With HSE06 ΔSCF on r²SCAN+rVV10 geometries, we obtain for a surface Zr atom (bonded to 6 O, and to N of the adsorbate; 1.5 Å below the adsorbate-free surface's top heavy atom) beside intact adsorbed NMe3 on (-111)-oriented monoclinic ZrO2 after surface hydroxylation (4.5 × 10¹⁴ OH/cm² in bridging sites) (surface coverage 0.75 nm⁻²) (remark: its lab check passed, but had no case like this; its calibration, in a metal, may not carry over; less sure for a transition metal in a compound) a Zr 3d5/2 core-level binding energy (CLBE, from the surface's pre-adsorption vacuum level, aligned to one measured peak) of 185.92 eV.